DFT results

MgAl₂O₄ spinel (#227), zirconium-for-aluminum substitution; DFT (r2SCAN); shortest Zr–O bond length, q = 0: 2.12 Å; Zr off-site displacement, q = 0: 0.01 Å; shortest Zr–O bond length, q = -1: 2.19 Å; Zr off-site displacement, q = -1: 0.08 Å